Simulation summary

Mg3Al2N4 [C2/c], -1.5% biaxial strain in the (010) plane by DFT-PBEsol (remark: without LO-TO splitting) → highest Γ-point phonon frequency 802 cm⁻¹
hafnium diselenide [P6_3/mmc] by DFT (LDA) (remark: without LO-TO splitting) → highest Γ-point phonon frequency 231 cm⁻¹
B19′ NiTi by PET-MAD-S 1.6 (machine-learned potential) (remark: without LO-TO splitting) → highest Γ-point phonon frequency 256 cm⁻¹
ZrPbGeSiO8 [P2] by MACE-MPA-0 (machine-learned potential) (remark: without LO-TO splitting) → highest Γ-point phonon frequency 692 cm⁻¹